Formula	Symmetry	System	Theory	Remark	Result	observed
MoSi2	Pnma	arsenic at the silicon position (AsSi) (10-fold site), 1 in every 16 substituted	optB86b-vdW	-	N(E) within ~0.4 eV of EF 0.135 states/eV per atom	-
beta-ZnP2	P2_1/c	indium at the zinc position (InZn) (site 1 of 2), 1 in every 8 substituted	PET-OMat-S (machine-learned potential)	-	substitution energy 0.86 eV	-
Ag2InGaSeTe3	P1	-	PBEsol	-	enthalpy of formation -0.26 eV per atom	-
FeCo4	P-3m1	(10-10) surface, 8.5 Å film	HSE06	doubtful: it includes the strain energy of another functional's geometry	surface energy σ 1.69 J m-2	-
GeC	P2/m	neutral missing germanium atom (VGe) (site 2 of 2), 32-atom simulation cell, Ge-rich chemical potentials	r2SCAN+D3(BJ)	doubtful: the cell, or its vacuum, may be too small for this result	E_f 2.78 eV	-
CuHgSI	Pna2_1	(010) surface, 8.3 Å thick layer	LDA	-	ionization energy 5.46 eV	-
LaNi6Ge4	P-6m2	zinc at the germanium position (ZnGe) (9-fold site), 1 in every 12 substituted	PET-OMat-S (machine-learned potential)	-	substitution energy 0.88 eV	-
BaMgS2	Pmmn	(100) surface, 12.5 Å thick layer	WC	-	ionization energy 4.76 eV	-
HfSn2GeO8	Cmmm	-	PBEsol	-	calculated smallest valence-to-conduction band gap at the same k-point 1.755 eV	-
Pd7Ag6	R-3m	-	PET-MAD-S 1.6 (machine-learned potential)	-	elastic stiffness c44 14.98 GPa; isotropic Poisson ratio (VRH) 0.387; isotropic aggregate VP 3.936 km s⁻¹; polycrystalline transverse sound velocity 1.692 km s⁻¹; Debye temperature ΘD from the average sound velocity 222.0 K	-
HfPd5In4	P4/mmm	(110) surface, 4.7 Å thick layer	PBEsol	-	work function φ 4.39 eV	-
Ba2In3GaO8	R-3m	-	r²SCAN	-	atomic volume 15.4 Å³/atom	-
ScTi2Ru3	P4/mmm	neutral titanium-on-ruthenium antisite (TiRu) (next to 6 Ru, 4 Sc and 4 Ti), 54-atom supercell	OFR2	-	N(E) within ~0.4 eV of EF 0.471 states/eV per atom	-
W2IrPt	P4/mmm	(110) surface, 3.9 Å thick layer	PBEsol	-	work function φ 4.71 eV	-
PtNi4Cu4	I4/mmm	(100) surface, 7.6 Å film	HSE06	-	N(E) within ~0.2 eV of EF 0.268 states/eV per atom; spin polarization near EF -4.44 %; maximum site-projected spin moment 1.039 μB	-
CaRh6Ge3Sb	P-6m2	neutral boron at an interstitial site (B(i)), 33-atom supercell	r2SCAN+D3(BJ)-ATM+SOC	-	N(E) within ~0.4 eV of EF 0.372 states/eV per atom	-
KScSe2	-	(11-20)-oriented slab, approximately 14 Å thick, indexed in the ordered unit cell, with Cs on the outermost K sites	HSE06	-	calculated smallest valence-to-conduction band gap at the same k-point 2.422 eV	-
FeCo3Al2	P4/mmm	neutral Co vacancy (14-fold site), 24-atom cell, from the pure elements	rVV10	doubtful: it includes the strain energy of another functional's geometry	E_f 1.33 eV	-
MgAu2F8	C2/m	2D sheet, layer count 1	PET-MAD-S 1.6+D3(BJ) (machine-learned potential)	-	cleavage energy Ecl 0.42 J m-2	-
ordered Ga0.6Al0.4P	C2	(100) surface, 4.3 Å thick layer	PBEsol	-	calculated band gap 0.78 eV	-
IrAgCu2Al4	P3m1	neutral aluminum-on-copper antisite (AlCu) (13-fold site), 32-atom supercell	PBEsol	-	N(E) within ~0.4 eV of EF 0.239 states/eV per atom	-
TaIrZn2	F-43m	(110) surface, 10.9 Å film	HISS	doubtful: it includes the strain energy of another functional's geometry	surface energy σ 2.21 J m-2	-
BaMg2AgIn	Fmm2	-	BLYP	-	N(E) within ~0.4 eV of EF 0.725 states/eV per atom	-
Rh3PtAl4	P4/mmm	-	PET-MAD-S 1.6 (machine-learned potential)	doubtful: it relaxed to a cell whose proportions differ from the given one's by over 8%; without LO-TO splitting	highest phonon wavenumber at q = 0 (without LO–TO splitting) 404 1/cm	-
antifluorite Li2S	-	-	GW (G0W0@PBE)	-	calculated band gap 5.04 eV	-
ZrPtS3Se	P3m1	neutral missing platinum atom (VPt), 24-atom host supercell, chemical potentials taken from the elemental phases	rev-vdW-DF2	-	E_f 3.40 eV	-
FeSO4	Pnma	-	r²SCAN	-	maximum site-projected spin moment 3.526 μB	FeSO4 (CrVO4 type, Cmcm): ordered moment 4.1 μB (for Fe)
AgRhAl4Cu4	P4/m	-	PBEsol	-	calculated band gap 0.00 eV	-
LaPtCu4	F-43m	zinc at the platinum position (ZnPt), 1 in every 4 substituted	r²SCAN	-	lattice constant a 7.171 Å; mean distance between the dopant and its 16 nearest neighbours 3.003 Å; relative change in volume per atom 0.500 %	-
MgNiO2	Pmmm	F substituting for O (next to 4 Mg and 2 Ni), 1 in 24	HSE06	-	calculated energy of the lowest unoccupied state relative to the highest occupied state 0.704 eV; M_tot per cell 1 μB; maximum site-projected spin moment 1.691 μB	-
NiSnBi	R-3m	(11-20) surface, 8.5 Å thick layer	r²SCAN	-	surface energy σ 0.74 J m-2	-
LaPtGe3	P2/m	aluminum at the germanium position (AlGe) (site 2 of 3), x_Al = 8.33%	PBEsol	-	N(E) within ~0.4 eV of EF 0.361 states/eV per atom	-